Within r2SCAN ΔSCF on HSE06 geometries, a Ga atom (bonded to 2 N at 1.92 to 1.95 Å and 2 O at 1.93 to 1.97 Å; 1.8 Å from the defect's centre; 0.9 Å into the GaN from the interface at the Ga face (0001) of GaN) at an N vacancy (charge +3; 1.5 Å into the GaN from the interface at the Ga face (0001) of GaN) in a stack of Al2O3 on GaN(0001) (remark: atoms' shifts narrowly missed their lab check; one small model of the interface; the glass has partly ordered; includes a wider rearrangement of the stack; atoms move off their sites) is found to have a Ga 2p core-level shift relative to the same atom in the defect-free structure of 1.67 eV.